Simulation summary

MgHgZnCdTe4 [Cm, no. 8] (-1% (010) biaxial strain) was studied in PBEsol (remark: without LO-TO splitting), where its maximum zone-center phonon frequency (no LO-TO splitting) equals 257 cm-1. CaCuP [P6_3/mmc, no. 194] was studied in PBEsol (remark: without LO-TO splitting), where its maximum zone-center phonon frequency (no LO-TO splitting) equals 311 cm-1. Cd3HgSTe3 [P3m1] was studied in Stillinger-Weber (force field) (remark: without LO-TO splitting), where its maximum zone-center phonon frequency (no LO-TO splitting) equals 334 cm-1. CrB-type NbB [Cmcm, no. 63] (sheared by +3% between the [001] and [010] axes) was studied in r²SCAN (remark: without LO-TO splitting), where its maximum zone-center phonon frequency (no LO-TO splitting) equals 626 cm-1. Within HISS, YCoAl2 [Cmcm] (remark: without LO-TO splitting) is found to have a maximum zone-center phonon frequency (no LO-TO splitting) of 352 cm-1. In the lab, unstrained C (graphite, P63/mmc) shows a highest zone-centre phonon of 1588 cm⁻¹ (E1u infrared-active mode, infrared spectroscopy). Within r2SCAN+rVV10, graphite (C) [P63/mmc] (+2% uniaxial strain along [1-100], other dimensions held) (remark: doubtful; without LO-TO splitting) is found to have a maximum zone-center phonon frequency (no LO-TO splitting) of 1573 cm-1. Y4AsBiSb2 [Cmmm] (-2.4% biaxial strain in the (001) plane) was studied in PBEsol (remark: without LO-TO splitting), where its maximum zone-center phonon frequency (no LO-TO splitting) equals 211 cm-1. HfNb3Si2C6 [P3m1, no. 156] (at the lattice parameters of HfTi3Si2C6) was studied in PBEsol (remark: without LO-TO splitting), where its maximum zone-center phonon frequency (no LO-TO splitting) equals 767 cm-1. NaBa2TaO5 [Immm] was studied in MACE-MPA-0 (machine-learned potential) (remark: without LO-TO splitting), where its maximum zone-center phonon frequency (no LO-TO splitting) equals 654 cm-1. Ga3AlN4 [R3m, no. 160] (ε_[11-20] = +1.6%, uniaxial) was studied in PET-OMat-S (machine-learned potential) (remark: without LO-TO splitting), where its maximum zone-center phonon frequency (no LO-TO splitting) equals 748 cm-1. Within PBEsol, Ba2AuN [R-3m] (remark: without LO-TO splitting) is found to have a maximum zone-center phonon frequency (no LO-TO splitting) of 338 cm-1. Within HSE06, L12 Fe3Ga (-1% (001) biaxial strain) (remark: without LO-TO splitting) is found to have a maximum zone-center phonon frequency (no LO-TO splitting) of 280 cm-1. Within SevenNet-l3i5 (machine-learned potential), SrZrAs2O8 [C2/m, no. 12] (remark: without LO-TO splitting) is found to have a maximum zone-center phonon frequency (no LO-TO splitting) of 901 cm-1. Within PBEsol, AlBN2 [R3m] (remark: without LO-TO splitting) is found to have a maximum zone-center phonon frequency (no LO-TO splitting) of 1022 cm-1. ZnTiF6 [Fm-3m, no. 225] was studied in SevenNet-0 (machine-learned potential) (remark: without LO-TO splitting), where its maximum zone-center phonon frequency (no LO-TO splitting) equals 628 cm-1. Within PBEsol, CaNiZnAl2 [I4mm, no. 107] (remark: without LO-TO splitting) is found to have a maximum zone-center phonon frequency (no LO-TO splitting) of 324 cm-1.